Computed values

a mean-field microkinetic model on RPBE//rev-vdW-DF2 (worse than guessing on published processes) predicts that TiSi2 thermal ALD using TiBr4 as the first precursor and SiH3N(CH3)2 as the second, on the Si/Ti-terminated C54-TiSi2(131) substrate (a < b < c) (doses: 10 Pa for 2 s then 100 Pa for 10 s, with 5 s purges) (remark: this model missed its lab check; saturation is unsure, as dense layers rebuild the surface; self-limited growth) has a net Si growth per cycle (300 °C) of 0.31 atoms/nm² and a net Ti growth per cycle (300 °C) of 0.15 atoms/nm².